DFT results

When orthorhombic intermetallic La$_3$LuCo$_4$Sn$_2$ (Amm2) is calculated with PBEsol, the net magnetic moment is 0.1 μB/atom.
We ran r2SCAN on tetragonal ordered Ge$_{0.5}$Sn$_{0.5}$Te (P4/mmm) and found that its volume is 30 Å³/atom.
We ran PET-OMat-S (machine-learned potential) on hexagonal tantalum chromium germanide TaCrGe (P$\bar{6}$2m) and found that its elastic constant C44 is 133.7 GPa, its Poisson's ratio (Hill average) is 0.290, its longitudinal speed of sound in a polycrystal is 5.459 km/s, its transverse speed of sound in a polycrystal is 2.968 km/s and its elastic Debye temperature is 402.4 K.
When tetragonal Ba$_2$Cd$_2$Sb$_2$O (I4/mmm) is calculated with SevenNet-l3i5 (machine-learned potential), the elastic constant C44 is 8.87 GPa and the Poisson's ratio (Hill average) is 0.407.
When rhombohedral rubidium hexafluorobromate (R$\bar{3}$m) is calculated with PBEsol, the formation energy is -1.6 eV/atom.
When orthorhombic intermetallic Sc$_2$PdGa$_2$ (Amm2) is calculated with PBEsol, the volume is 18 Å³/atom.
We ran OFR2 on orthorhombic intermetallic Y$_2$Ni$_3$ (Cmce) and found that its formation energy is -0.4 eV/atom.
When trigonal W$_2$Sn$_3$SSe$_9$ (P3m1) is calculated with LDA, the density of states within about 0.4 eV of the Fermi level is 0.299 states/eV per atom.
We ran PBEsol on rhombohedral intermetallic Ni$_2$Fe$_2$Co$_3$ (R3m) and found that its net magnetic moment is 1.5 μB/atom.
When tetragonal intermetallic Sc$_4$Li$_3$Zn (P4/mmm) (same cell size and shape as Sc$_4$Pd$_3$Zn) is calculated with MACE-MPA-0 (machine-learned potential), the bulk modulus is 60 GPa.
We ran rMS-RPBEl on tetragonal intermetallic TiCu$_2$Al (P4/mmm) and found that its net magnetic moment is 0.2 μB/atom.
We ran PBE on tetragonal magnesium vanadium platinum boride Mg$_2$VPt$_5$B$_2$ (P4/mbm) and found that its lattice constant a is 10.02 Å and its lattice constant c is 2.793 Å.
We ran optB88-vdW on Y4STe5 (C2/m) and found that its density of states within about 0.2 eV of the Fermi level is 0.188 states/eV per atom.
We ran LDA on tetragonal intermetallic TiCrAl$_6$ (P4/mmm) (remark: doubtful) and found that its magnetocrystalline anisotropy (positive for an easy axis) is -0.002 meV/atom, its magnetocrystalline anisotropy per volume (positive for an easy axis) is -0.023 MJ/m³ and its orbital moment of the most magnetic element is -0.011 μB.
We ran PBEsol on B1 rubidium fluoride (uniaxial strain ∥ [001]: +2%) and found that its static dielectric constant is 7. Experiment gives unstrained RbF (NaCl structure, Fm-3m) a static permittivity of 6.5 (300 K, 500 Hz to 20 MHz).
We ran PET-OMat-S (machine-learned potential) on tetragonal intermetallic Cr$_3$Pt$_4$ (I4/mmm) and found that its lowest optical phonon at the zone centre (negative if imaginary) is -52.22 cm⁻¹.
We ran vdW-DF3-opt2 on α-lead(II) oxide (P4/nmm) (uniaxial strain ∥ [100]: -1%) and found that its calculated band gap is 1.2 eV. Measurements on unstrained PbO (α-PbO litharge, tetragonal, P4/nmm) find a band gap of 1.92 eV.
We ran vdW-DF-cx on trigonal strontium manganese fluoride SrMnF$_6$ (P312) (remark: doubtful: it includes the strain energy of another functional's geometry) and found that its formation energy is -3.1 eV/atom.
When orthorhombic niobium boride Nb$_5$B$_6$ (Cmmm) (+1% equibiaxial strain in (001)) is calculated with PBEsol, the density of states within about 0.4 eV of the Fermi level is 0.286 states/eV per atom, the energy relative to the unstrained cell is 3.692 meV/atom and the mean in-plane stress, positive in tension is 5.655 GPa.
We ran optB88-vdW on tetragonal intermetallic Ag$_5$Li$_3$ (P4/mmm) (-1% equibiaxial strain in (110)) and found that its volume is 17 Å³/atom.
We ran rev-vdW-DF2 on monoclinic Al$_3$SbSeS$_2$ (Cm) and found that its calculated band gap is 0.0 eV.
When triclinic titanium tantalum molybdenum carbide Ti$_2$TaMoC$_3$ (P1) is calculated with PBEsol, the volume is 12 Å³/atom.
We ran MN15-L on half-Heusler NbIrGe (F-43m) and found that its mean electron effective mass is 0.22 m_e.
When monoclinic NaGaCl$_3$Br (Cm) (uniaxial strain ∥ [010]: -1.2%) is calculated with PBEsol, the mean electron effective mass is 0.62 m_e.
When orthorhombic strontium chromium oxide Sr$_2$Cr$_2$O$_5$ (Pmmm) (same cell size and shape as Sr$_2$Ti$_2$O$_5$) is calculated with HSE06, the net magnetic moment is 0.7 μB/atom.
When NbNi4 (I4/m) is calculated with SevenNet-0 (machine-learned potential), the formation energy is -0.3 eV/atom.
We ran PBEsol on tetragonal cesium iron antimonide CsFeSb (P4/nmm) and found that its net magnetic moment is 0.0 μB/atom.
When NiIr2Cu3 (Pmmm) is calculated with r2SCAN, the elastic Debye temperature is 344.7 K.
We ran PBEsol on monoclinic K$_4$CuAgSbBi (Cm) (uniaxial strain ∥ [001]: +1%) and found that its volume is 33 Å³/atom.
When hexagonal intermetallic Nb$_2$CrFe$_3$ (P6$_3$/mmc) is calculated with rMGGAC (remark: doubtful), the net magnetic moment is 0.9 μB/atom.
We ran PBEsol on monoclinic iron gold antimonide FeAuSb$_4$ (P2/m) (-3% equibiaxial strain in (001)) and found that its density of states within about 0.2 eV of the Fermi level is 0.410 states/eV per atom, its energy relative to the unstrained cell is 25.95 meV/atom and its mean in-plane stress, positive in tension is -6.472 GPa.
We ran PBEsol on orthorhombic ordered PtGe$_{0.5}$Sn$_{0.5}$ (Pmma) and found that its volume is 19 Å³/atom.